Relaxed structures from a DFT study of interstitial H near the interface of SiO2 on the polar faces of GaN

They can include metastable forms and reference structures, such as a clean host or a free molecule. Learned potentials proposed many of the starting structures, and made any amorphous part.

A periodic cell (Ga79H7N75O73Si33, charge +1), relaxed in r2SCAN:
267
Lattice="11.4786 0 0 -0.4415 11.4701 0 0.483 -0.349 25.1699" pbc="T T T"
N 2.301 8.869 0.434
N 8.459 7.223 0.511
N 4.595 11.133 0.596
N 9.38 4.205 0.701
N 6.249 4.905 0.744
N 3.222 5.757 0.717
N 0.115 6.502 0.716
N 5.411 8.033 0.684
N 1.889 0.483 0.845
N 1.009 3.494 0.846
N 10.71 9.584 0.826
N 7.723 10.373 0.841
N 10.314 1.209 0.905
N 7.196 1.947 0.893
N 4.11 2.747 0.961
Ga 10.252 7.757 1.249
Ga 4.072 9.369 1.207
Ga 3.722 0.906 1.334
Ga 8.013 5.454 1.263
Ga 1.878 7.084 1.258
Ga 7.198 8.568 1.319
Ga 1.03 10.111 1.31
Ga 6.759 0.134 1.371
Ga 8.976 2.454 1.428
Ga 2.762 4.02 1.432
Ga 11.121 4.762 1.357
Ga 4.997 6.225 1.367
Ga 0.565 1.728 1.489
Ga 5.88 3.209 1.517
Ga 9.455 10.91 1.488
N 1.896 7.068 3.248
N 10.252 7.798 3.247
N 4.093 9.338 3.216
N 6.753 0.142 3.338
N 3.684 0.914 3.321
N 11.146 4.748 3.322
N 8.06 5.52 3.26
N 4.986 6.279 3.314
N 7.191 8.557 3.278
N 1.024 10.091 3.279
N 0.586 1.704 3.414
N 8.951 2.464 3.386
N 5.87 3.215 3.435
N 2.767 4.002 3.369
N 9.418 10.867 3.417
Ga 1.917 0.402 3.943
Ga 3.215 5.796 3.942
Ga 0.12 6.546 3.898
Ga 8.508 7.285 3.932
Ga 5.415 8.072 3.915
Ga 2.352 8.834 3.919
Ga 10.744 9.562 3.938
Ga 4.546 11.101 3.945
Ga 10.29 1.196 4.005
Ga 7.191 1.921 3.995
Ga 4.085 2.702 3.987
Ga 1 3.5 3.989
Ga 9.376 4.266 3.957
Ga 6.316 5.021 3.973
Ga 7.634 10.336 3.957
N 1.905 0.406 5.901
N 7.177 1.933 5.938
N 4.084 2.716 5.944
N 1 3.487 5.93
N 9.375 4.271 5.919
N 6.308 5.025 5.93
N 3.228 5.789 5.897
N 0.128 6.544 5.885
N 8.512 7.3 5.909
N 5.433 8.07 5.899
N 2.358 8.839 5.89
N 10.752 9.58 5.904
N 7.634 10.341 5.921
N 4.55 11.107 5.919
N 10.289 1.192 5.956
Ga 3.66 0.915 6.536
Ga 0.601 1.689 6.537
Ga 8.939 2.475 6.518
Ga 5.864 3.235 6.539
Ga 2.76 4.016 6.539
Ga 11.152 4.756 6.529
Ga 1.903 7.057 6.51
Ga 10.277 7.812 6.532
Ga 1.034 10.105 6.54
Ga 9.411 10.852 6.514
Ga 6.758 0.148 6.556
Ga 8.056 5.534 6.586
Ga 4.985 6.294 6.562
Ga 7.193 8.567 6.565
Ga 4.118 9.329 6.562
N 6.771 0.153 8.524
N 3.661 0.922 8.495
N 0.618 1.677 8.502
N 8.92 2.478 8.453
N 5.857 3.244 8.495
N 2.737 4.03 8.487
N 11.15 4.736 8.492
N 4.987 6.292 8.537
N 1.913 7.059 8.457
N 10.274 7.83 8.516
N 4.134 9.326 8.549
N 1.048 10.119 8.518
N 9.427 10.856 8.468
N 8.038 5.538 8.572
N 7.211 8.572 8.553
Ga 10.275 1.212 8.989
Ga 4.065 2.745 9.048
Ga 0.15 6.543 9.033
Ga 7.17 1.963 9.122
Ga 1.003 3.462 9.138
Ga 9.372 4.234 9.113
Ga 2.34 8.813 9.134
Ga 10.764 9.613 9.107
Ga 4.553 11.146 9.114
Ga 1.931 0.418 9.198
Ga 6.259 4.999 9.217
Ga 3.215 5.791 9.177
Ga 8.528 7.308 9.199
Ga 5.466 8.041 9.202
Ga 7.682 10.363 9.155
N 10.244 1.278 10.874
N 4.005 2.772 10.934
N 0.206 6.466 10.929
N 7.131 1.965 11.084
N 9.355 4.222 11.064
N 3.214 5.788 11.107
N 2.373 8.801 11.096
N 10.87 9.798 11.1
N 7.757 10.38 11.118
N 4.541 11.159 11.102
N 0.972 3.377 11.171
N 6.178 4.954 11.242
N 8.482 7.253 11.238
N 5.496 8.06 11.235
N 1.971 0.432 11.278
H 10.471 8.939 11.47
Ga 4.136 9.35 11.475
Ga 11.162 4.664 11.586
Ga 6.794 0.168 11.702
Ga 3.773 1.069 11.742
Ga 0.465 1.559 11.69
Ga 8.911 2.437 11.681
Ga 5.717 3.115 11.727
Ga 9.495 11.048 11.657
Ga 2.756 4.006 11.789
Ga 7.941 5.375 11.778
Ga 1.897 7.014 11.824
Ga 10.207 7.025 11.883
Ga 7.254 8.65 11.922
Ga 1.173 10.096 11.921
Ga 4.899 6.284 11.968
O 10.952 0.336 13.173
O 4.879 2.042 13.203
O 10.689 5.739 13.171
H 2.725 3.952 13.312
H 1.638 6.945 13.322
O 6.645 -0.171 13.439
O 8.964 2.005 13.446
O 8.173 5.223 13.555
O 7.406 8.935 13.707
O 1.43 9.74 13.666
O 4.795 6.357 13.79
Si 9.832 0.923 14.273
Si 9.553 5.421 14.335
Si 7.065 10.36 14.421
O 8.493 11.121 14.746
Si 4.938 2.411 14.817
O 6.055 3.605 14.899
O 3.155 8.058 14.9
Si 2.37 9.474 14.945
O 3.533 10.62 14.935
O 10.017 4.134 15.128
Si 3.924 6.651 15.127
O 9.606 6.763 15.242
O 3.476 2.9 15.304
O 2.8 5.47 15.314
O 10.616 1.612 15.502
O 5.397 1.179 15.74
O 0.946 3.509 15.719
O 6.086 10.237 15.716
Si 2.476 4.01 15.937
Si 10.887 3.123 16.035
O 7.392 5.775 16.03
Si 4.707 11.06 15.978
Si 6.773 4.258 16.205
O 1.522 9.547 16.3
Si 8.523 6.903 16.441
O 4.786 6.753 16.535
O 8.197 8.483 16.642
O 7.883 3.23 16.762
O 10.49 9.85 16.854
O 5.611 4.414 17.324
O 2.653 4.086 17.514
Si 0.484 9.58 17.515
Si 9.014 9.618 17.493
O 4.183 10.78 17.477
O 10.346 3.235 17.567
O 8.098 10.94 17.687
Si 5.266 5.913 17.866
O 9.128 6.425 17.861
Si 8.796 3.142 18.113
O 0.518 8.158 18.31
O 0.902 10.791 18.523
O 6.612 6.412 18.672
O 8.528 1.769 18.895
Si 2.744 4.846 18.922
O 4.059 5.805 18.927
Si 4.836 -0.203 19.012
Si 7.976 0.258 19.01
O 9.364 9.153 19.01
O 6.386 0.217 19.127
O 8.349 4.336 19.121
Si 8.141 5.946 19.068
O 1.447 5.779 19.166
O 3.971 1.148 19.266
Si 0.988 7.272 19.59
O 2.877 3.639 19.962
O 3.981 10.032 19.998
Si 1.169 -0.159 20.06
O 2.27 7.999 20.248
O 1.639 1.371 20.304
Si 3.113 2.081 20.29
O 8.103 11.003 20.349
Si 9.418 10.071 20.358
O 10.656 11.103 20.448
O 8.601 6.612 20.456
O 11.235 7.092 20.648
Si 2.841 9.347 20.939
O 1.623 10.407 21.05
Si 9.78 7.341 21.3
O 9.509 8.929 21.48
O 3.963 2.188 21.658
O 5.354 0.042 22.32
O 3.24 8.93 22.464
Si 4.84 1.48 22.797
O 9.666 6.741 22.826
O 5.737 8.965 23.397
O 4.919 4.472 23.509
O 11.072 4.589 23.541
O 1.113 7.66 23.51
O 6.055 2.243 23.565
O 9.774 2.234 23.623
O 8.367 4.425 23.633
O 2.328 5.053 23.561
O 1.125 1.204 23.728
O 6.978 6.568 23.653
O 7.795 -0.239 23.8
O 4.281 6.917 23.797
O 8.33 8.641 23.825
Si 2.285 8.711 23.775
Ga 5.608 10.705 23.764
O 9.921 10.659 23.822
O 3.707 1.04 23.945
Ga 0.761 5.908 23.92
Si 8.533 7.055 23.938
O 1.643 10.212 23.872
Si 9.794 3.775 24.043
Ga 6.607 4.012 23.957
Ga 10.86 0.902 24.095
Si 3.778 5.392 24.087
Si 5.739 7.567 24.08
Si 8.453 10.176 24.236
Si 2.316 0.291 24.251
H 7.651 1.568 25.036
H 1.502 3.096 24.992
H 11.137 9.355 24.978
H 4.671 2.427 25.115

A periodic cell (Ga79H7N75O73Si33, charge +1), relaxed in r2SCAN:
267
Lattice="11.4786 0 0 -0.4415 11.4701 0 0.483 -0.349 25.1699" pbc="T T T"
N 2.293 8.851 0.441
N 8.45 7.203 0.509
N 4.584 11.116 0.604
N 9.372 4.184 0.705
N 6.239 4.883 0.749
N 3.211 5.736 0.72
N 0.109 6.483 0.719
N 5.401 8.013 0.69
N 1.877 0.462 0.849
N 10.7 9.563 0.829
N 7.712 10.354 0.844
N 10.305 1.19 0.909
N 7.188 1.927 0.899
N 1 3.47 0.853
N 4.099 2.725 0.969
Ga 4.062 9.35 1.215
Ga 3.708 0.884 1.345
Ga 8.004 5.434 1.264
Ga 1.87 7.065 1.265
Ga 10.243 7.736 1.251
Ga 7.189 8.549 1.321
Ga 1.018 10.091 1.317
Ga 6.749 0.114 1.38
Ga 8.968 2.432 1.435
Ga 2.752 3.999 1.437
Ga 11.113 4.742 1.361
Ga 4.987 6.204 1.37
Ga 0.554 1.704 1.501
Ga 5.87 3.186 1.523
Ga 9.445 10.89 1.491
N 10.24 7.773 3.248
N 4.078 9.318 3.224
N 6.743 0.119 3.345
N 3.667 0.89 3.333
N 11.137 4.723 3.325
N 8.048 5.493 3.261
N 4.973 6.254 3.315
N 1.886 7.047 3.256
N 7.179 8.535 3.28
N 1.01 10.069 3.286
N 0.572 1.676 3.427
N 8.943 2.433 3.393
N 5.857 3.188 3.44
N 2.755 3.978 3.375
N 9.409 10.842 3.419
Ga 3.203 5.771 3.947
Ga 0.109 6.522 3.903
Ga 8.496 7.259 3.932
Ga 5.401 8.048 3.912
Ga 2.336 8.816 3.93
Ga 10.731 9.537 3.944
Ga 1.902 0.375 3.962
Ga 10.278 1.165 4.024
Ga 7.181 1.897 4.005
Ga 4.072 2.678 3.996
Ga 0.989 3.473 3.996
Ga 9.366 4.236 3.958
Ga 6.302 4.994 3.972
Ga 7.627 10.315 3.965
Ga 4.535 11.08 3.951
N 1.885 0.374 5.925
N 7.167 1.909 5.948
N 0.988 3.457 5.935
N 9.365 4.233 5.916
N 6.288 4.995 5.926
N 3.215 5.76 5.904
N 0.117 6.518 5.89
N 8.494 7.269 5.905
N 5.412 8.043 5.892
N 2.338 8.825 5.906
N 10.737 9.546 5.907
N 7.631 10.319 5.929
N 4.541 11.089 5.924
N 10.277 1.148 5.979
N 4.066 2.689 5.955
Ga 3.644 0.888 6.547
Ga 8.933 2.439 6.535
Ga 5.849 3.207 6.547
Ga 11.138 4.726 6.527
Ga 1.895 7.034 6.51
Ga 10.258 7.783 6.535
Ga 6.752 0.123 6.564
Ga 0.584 1.665 6.56
Ga 2.741 3.988 6.551
Ga 8.041 5.493 6.57
Ga 4.973 6.266 6.562
Ga 7.172 8.545 6.551
Ga 4.107 9.311 6.556
Ga 0.998 10.077 6.573
Ga 9.409 10.804 6.554
N 6.769 0.127 8.531
N 3.639 0.894 8.507
N 0.597 1.66 8.524
N 8.923 2.432 8.471
N 5.838 3.211 8.502
N 2.712 4.004 8.507
N 11.133 4.708 8.482
N 8.017 5.48 8.538
N 4.978 6.263 8.544
N 1.917 7.045 8.459
N 10.238 7.779 8.51
N 7.175 8.554 8.521
N 4.129 9.319 8.539
N 9.441 10.777 8.522
N 0.992 10.087 8.572
Ga 10.267 1.146 9.022
Ga 0.13 6.513 9.006
Ga 7.164 1.936 9.129
Ga 4.046 2.718 9.061
Ga 9.363 4.202 9.112
Ga 8.47 7.261 9.135
Ga 2.342 8.819 9.102
Ga 4.549 11.135 9.117
Ga 1.902 0.401 9.217
Ga 0.968 3.446 9.177
Ga 6.255 4.964 9.224
Ga 3.211 5.758 9.163
Ga 5.447 8.023 9.194
Ga 10.74 9.498 9.247
Ga 7.673 10.325 9.173
N 10.238 1.143 10.904
N 3.988 2.77 10.95
N 0.272 6.476 10.87
N 7.132 1.953 11.085
N 9.355 4.19 11.062
N 3.253 5.752 11.147
N 8.3 7.221 11.105
N 2.399 8.858 11.073
N 7.754 10.349 11.132
N 4.551 11.17 11.11
N 0.895 3.416 11.207
N 6.207 4.933 11.247
N 5.456 8.048 11.231
N 1.948 0.448 11.275
H 9.246 7.475 11.369
N 10.847 9.444 11.368
Ga 4.154 9.373 11.484
Ga 11.095 4.816 11.572
Ga 1.989 7.048 11.582
Ga 6.818 0.163 11.71
Ga 3.766 1.063 11.749
Ga 0.427 1.573 11.723
Ga 8.931 2.39 11.664
Ga 5.721 3.107 11.731
Ga 9.552 10.878 11.732
Ga 2.704 3.965 11.808
Ga 7.998 5.39 11.76
Ga 7.204 8.638 11.907
Ga 1.158 10.133 11.931
Ga 4.958 6.257 11.975
Ga 11.128 7.672 12.23
H 1.16 7.557 13.041
O 10.677 5.996 13.103
O 11.008 0.366 13.203
O 4.881 2.041 13.212
H 2.699 3.925 13.331
O 6.66 -0.175 13.448
O 8.963 2.002 13.435
O 8.198 5.312 13.544
O 7.4 8.921 13.697
O 1.488 9.891 13.686
O 4.827 6.337 13.79
Si 9.85 0.944 14.264
Si 9.594 5.567 14.274
Si 7.099 10.356 14.413
O 3.104 8.038 14.719
O 8.544 11.104 14.704
Si 4.964 2.432 14.819
O 6.071 3.64 14.859
Si 2.418 9.501 14.935
O 10.119 4.244 14.994
O 3.62 10.591 14.97
Si 3.915 6.67 15.084
O 3.513 2.932 15.33
O 2.786 5.494 15.267
O 9.632 6.851 15.255
O 10.574 1.683 15.502
O 5.43 1.204 15.748
O 0.973 3.507 15.687
O 6.16 10.27 15.741
Si 2.485 4.037 15.923
Si 10.888 3.208 15.969
O 7.376 5.875 15.993
Si 4.777 11.081 16.003
Si 6.776 4.347 16.147
O 1.594 9.499 16.308
Si 8.524 6.976 16.427
O 4.737 6.84 16.506
O 8.221 8.559 16.639
O 7.895 3.333 16.709
O 10.555 9.864 16.842
O 5.599 4.501 17.254
O 10.342 3.373 17.498
O 2.628 4.165 17.499
Si 0.54 9.565 17.514
Si 9.072 9.672 17.483
O 4.249 10.794 17.498
O 8.185 11.013 17.669
Si 5.254 5.989 17.825
O 9.117 6.483 17.846
Si 8.803 3.235 18.062
O 0.54 8.139 18.299
O 0.969 10.768 18.527
O 6.599 6.484 18.634
O 8.555 1.85 18.833
Si 2.767 4.884 18.923
O 4.063 5.867 18.9
Si 4.91 -0.201 19.036
Si 8.046 0.327 18.987
Si 8.123 6.01 19.046
O 9.41 9.206 19.003
O 6.459 0.233 19.127
O 8.328 4.4 19.093
O 1.469 5.791 19.243
O 4.04 1.144 19.295
Si 0.995 7.293 19.613
O 2.976 3.658 19.929
Si 1.239 -0.132 20.048
O 4.06 10.019 20.009
O 1.67 1.418 20.234
Si 3.159 2.098 20.278
O 2.258 8.062 20.26
O 8.194 11.1 20.331
O 8.58 6.669 20.437
Si 9.468 10.114 20.356
O 10.741 11.099 20.467
O 11.223 7.129 20.648
Si 2.892 9.381 20.953
O 1.735 10.506 21.063
Si 9.764 7.375 21.295
O 9.499 8.966 21.478
O 3.952 2.19 21.679
O 5.349 0.033 22.325
O 3.254 8.933 22.479
Si 4.83 1.468 22.808
O 9.647 6.745 22.808
O 5.732 8.952 23.407
O 4.916 4.463 23.509
O 11.055 4.587 23.543
O 1.123 7.638 23.503
O 6.044 2.228 23.581
O 9.771 2.222 23.622
O 8.359 4.413 23.638
O 2.321 5.029 23.562
O 1.117 1.185 23.73
O 6.965 6.554 23.654
O 7.784 -0.253 23.804
O 4.267 6.904 23.803
O 8.319 8.627 23.827
Si 2.287 8.695 23.78
O 9.91 10.646 23.828
Ga 5.597 10.692 23.772
Ga 0.759 5.891 23.924
Si 8.521 7.04 23.934
O 1.628 10.19 23.876
O 3.699 1.016 23.953
Si 9.786 3.762 24.047
Ga 6.6 3.997 23.965
Ga 10.851 0.888 24.101
Si 3.77 5.374 24.09
Si 5.728 7.551 24.086
Si 8.442 10.162 24.24
Si 2.305 0.27 24.255
H 7.642 1.547 25.042
H 1.493 3.067 24.999
H 11.129 9.336 24.981
H 4.661 2.402 25.124

A periodic cell (Ga79H7N75O73Si33, charge +1), relaxed in r2SCAN:
267
Lattice="11.4786 0 0 -0.4415 11.4701 0 0.483 -0.349 25.1699" pbc="T T T"
N 2.301 8.848 0.435
N 8.456 7.2 0.513
N 4.591 11.114 0.6
N 9.378 4.182 0.704
N 6.247 4.881 0.749
N 3.221 5.734 0.717
N 0.116 6.48 0.716
N 5.409 8.011 0.686
N 1.884 0.46 0.847
N 1.007 3.469 0.849
N 10.706 9.56 0.827
N 7.718 10.354 0.847
N 10.311 1.188 0.908
N 7.194 1.926 0.9
N 4.108 2.724 0.967
Ga 10.25 7.732 1.25
Ga 4.07 9.347 1.21
Ga 3.715 0.882 1.339
Ga 8.012 5.431 1.267
Ga 1.878 7.062 1.259
Ga 7.196 8.547 1.321
Ga 1.026 10.087 1.31
Ga 6.754 0.113 1.378
Ga 8.974 2.431 1.434
Ga 2.76 3.997 1.432
Ga 11.119 4.739 1.358
Ga 4.996 6.203 1.369
Ga 0.561 1.703 1.495
Ga 5.877 3.187 1.525
Ga 9.452 10.888 1.49
N 1.895 7.041 3.25
N 10.248 7.769 3.247
N 4.09 9.312 3.218
N 6.749 0.117 3.344
N 3.676 0.886 3.327
N 11.142 4.719 3.322
N 8.056 5.491 3.263
N 4.985 6.251 3.316
N 7.188 8.53 3.28
N 1.02 10.064 3.277
N 0.58 1.675 3.42
N 8.949 2.434 3.393
N 5.865 3.188 3.443
N 2.763 3.974 3.369
N 9.416 10.841 3.418
Ga 3.214 5.767 3.942
Ga 0.118 6.517 3.898
Ga 8.504 7.256 3.934
Ga 5.411 8.045 3.916
Ga 2.347 8.81 3.92
Ga 10.742 9.534 3.936
Ga 4.54 11.074 3.948
Ga 1.91 0.371 3.951
Ga 10.286 1.166 4.016
Ga 7.187 1.895 4.003
Ga 4.078 2.674 3.993
Ga 0.996 3.472 3.99
Ga 9.372 4.236 3.961
Ga 6.313 4.993 3.978
Ga 7.632 10.31 3.959
N 1.894 0.37 5.911
N 7.172 1.905 5.948
N 0.995 3.456 5.929
N 9.368 4.235 5.925
N 6.306 4.992 5.938
N 3.232 5.753 5.896
N 0.127 6.509 5.883
N 8.506 7.265 5.911
N 5.427 8.038 5.899
N 2.352 8.816 5.89
N 10.75 9.544 5.896
N 7.633 10.312 5.923
N 4.545 11.076 5.92
N 10.286 1.153 5.972
N 4.073 2.683 5.952
Ga 3.651 0.878 6.54
Ga 0.599 1.663 6.548
Ga 8.937 2.439 6.53
Ga 5.852 3.204 6.543
Ga 2.748 3.986 6.547
Ga 11.146 4.72 6.529
Ga 1.909 7.027 6.496
Ga 10.275 7.78 6.528
Ga 9.415 10.804 6.525
Ga 6.752 0.115 6.554
Ga 8.053 5.499 6.591
Ga 4.984 6.262 6.567
Ga 7.187 8.539 6.561
Ga 4.113 9.299 6.563
Ga 1.019 10.069 6.558
N 1.935 7.027 8.432
N 6.762 0.121 8.521
N 3.645 0.878 8.498
N 0.616 1.656 8.513
N 8.921 2.433 8.472
N 5.836 3.21 8.503
N 2.715 3.999 8.497
N 11.133 4.697 8.489
N 4.997 6.256 8.548
N 10.27 7.782 8.496
N 7.204 8.547 8.541
N 4.134 9.294 8.549
N 1.025 10.074 8.543
N 9.438 10.788 8.482
N 8.035 5.495 8.591
Ga 10.283 1.145 8.978
Ga 4.035 2.703 9.044
Ga 0.167 6.503 8.992
Ga 7.155 1.928 9.11
Ga 9.371 4.196 9.123
Ga 2.341 8.777 9.133
Ga 4.545 11.111 9.116
Ga 1.909 0.379 9.209
Ga 0.977 3.443 9.181
Ga 6.26 4.958 9.225
Ga 3.218 5.757 9.176
Ga 8.521 7.279 9.174
Ga 5.469 8.013 9.202
Ga 10.76 9.535 9.186
Ga 7.678 10.338 9.155
N 10.281 1.121 10.857
N 3.93 2.707 10.932
N 0.244 6.496 10.862
N 7.116 1.954 11.072
N 9.377 4.109 11.094
N 3.247 5.748 11.106
N 2.383 8.776 11.089
N 7.745 10.415 11.11
N 4.532 11.13 11.112
N 0.89 3.419 11.22
N 8.593 7.501 11.168
N 5.508 8.036 11.24
N 10.836 9.499 11.242
N 1.924 0.385 11.276
N 6.153 4.872 11.275
Ga 4.132 9.317 11.48
Ga 8.963 2.259 11.612
Ga 11.112 4.839 11.621
Ga 6.781 0.163 11.703
Ga 3.714 0.999 11.736
Ga 0.449 1.558 11.711
Ga 5.627 3.025 11.716
H 8.325 6.703 11.731
Ga 10.458 7.644 11.683
Ga 9.563 10.877 11.685
Ga 2.709 3.985 11.796
Ga 1.919 6.98 11.788
Ga 7.232 8.729 11.911
Ga 1.127 10.029 11.917
Ga 7.873 4.797 11.958
Ga 4.914 6.265 11.99
O 10.613 6.088 13.038
O 10.955 0.34 13.185
O 4.851 2.036 13.217
H 2.742 3.943 13.319
H 1.676 6.924 13.294
O 8.941 2.01 13.406
O 6.656 -0.119 13.451
O 8.154 5.489 13.55
O 7.401 8.983 13.702
O 1.476 9.783 13.666
O 4.832 6.369 13.805
Si 9.826 0.954 14.255
Si 9.611 5.656 14.251
Si 7.071 10.404 14.429
Si 4.946 2.452 14.819
O 6.069 3.654 14.85
O 8.5 11.16 14.766
O 10.086 4.276 14.91
O 3.208 8.116 14.867
Si 2.399 9.517 14.949
O 3.541 10.684 14.969
Si 3.954 6.704 15.127
O 3.499 2.961 15.326
O 2.824 5.535 15.329
O 9.633 6.88 15.29
O 10.59 1.733 15.442
O 0.956 3.594 15.635
O 6.097 10.285 15.726
O 5.418 1.237 15.758
Si 10.878 3.263 15.908
Si 2.479 4.072 15.928
O 7.398 5.841 16.022
Si 4.726 11.116 15.998
Si 6.773 4.325 16.164
O 1.545 9.551 16.305
O 4.807 6.825 16.536
Si 8.519 6.968 16.459
O 7.886 3.291 16.7
O 8.178 8.542 16.667
O 10.508 9.871 16.852
O 5.604 4.467 17.277
O 10.336 3.41 17.439
O 2.589 4.128 17.514
Si 0.5 9.588 17.515
Si 9.031 9.664 17.498
O 4.224 10.824 17.501
O 8.126 10.993 17.678
Si 5.267 5.957 17.854
O 9.123 6.486 17.875
Si 8.816 3.22 18.04
O 0.522 8.161 18.299
O 0.918 10.791 18.535
O 6.605 6.442 18.676
O 8.599 1.833 18.818
Si 2.74 4.875 18.925
O 4.052 5.837 18.9
Si 4.889 -0.169 19.036
Si 8.025 0.333 18.992
O 9.383 9.206 19.017
O 6.434 0.29 19.135
O 8.345 4.375 19.082
Si 8.136 5.985 19.069
O 1.453 5.806 19.224
O 4.003 1.165 19.296
Si 0.99 7.31 19.603
O 2.925 3.664 19.955
O 4.049 10.047 20.009
Si 1.206 -0.131 20.065
O 2.268 8.065 20.239
O 1.644 1.415 20.271
Si 3.128 2.105 20.296
O 8.162 11.098 20.338
Si 9.438 10.113 20.37
O 8.597 6.632 20.463
O 10.711 11.098 20.496
O 11.229 7.153 20.655
Si 2.885 9.386 20.943
O 1.71 10.492 21.06
Si 9.769 7.374 21.306
O 9.468 8.958 21.486
O 3.947 2.195 21.684
O 5.354 0.038 22.322
O 3.254 8.933 22.467
Si 4.832 1.471 22.807
O 9.666 6.75 22.824
O 5.735 8.951 23.402
O 4.925 4.465 23.504
O 11.065 4.579 23.541
O 1.131 7.635 23.499
O 6.047 2.229 23.58
O 9.773 2.218 23.622
O 8.367 4.413 23.636
O 2.329 5.027 23.562
O 1.121 1.182 23.728
O 6.974 6.551 23.652
O 7.79 -0.255 23.805
O 4.274 6.904 23.799
O 8.319 8.623 23.838
Si 2.294 8.692 23.772
O 9.915 10.641 23.829
Ga 5.602 10.692 23.766
Ga 0.765 5.888 23.92
Si 8.529 7.037 23.94
O 1.635 10.187 23.874
O 3.704 1.014 23.953
Si 9.793 3.759 24.045
Ga 6.607 3.997 23.963
Ga 10.856 0.884 24.098
Si 3.778 5.374 24.086
Si 5.736 7.55 24.081
Si 8.446 10.159 24.243
Si 2.31 0.267 24.253
H 7.647 1.548 25.043
H 1.5 3.068 24.995
H 11.133 9.332 24.979
H 4.676 2.401 25.122
